We ran WC on monoclinic BaHfS₃ [C2/m, no. 12] (remark: doubtful: it includes the strain energy of another functional's geometry) and found that its formation energy is -1.87 eV/atom. When tetragonal VMo₂W₃ [P4/mmm, no. 123] is calculated with HSE06, the formation energy is -0.08 eV/atom. When orthorhombic Co₅Ga [Cmmm, no. 65] is calculated with optB88-vdW (remark: doubtful: it includes the strain energy of another functional's geometry), the formation energy is -0.03 eV/atom. When Ba2MgS2I2 [I4/mmm] is calculated with BLYP+D3(BJ), the formation energy is -2.43 eV/atom. When triclinic Al₄S₂TeSe₃ [P1, no. 1] is calculated with PBEsol, the formation energy is -0.80 eV/atom. We ran PET-OMAD-S (machine-learned potential) on monoclinic B₅N₃P₂ [Cm, no. 8] and found that its formation energy is -0.60 eV/atom. We ran r²SCAN on α-Ga₄GeO₈ [C2/m, no. 12] and found that its formation energy is -2.02 eV/atom. We ran TM on tetragonal CaLa₂SiN [P4/mmm, no. 123] and found that its formation energy is -0.87 eV/atom.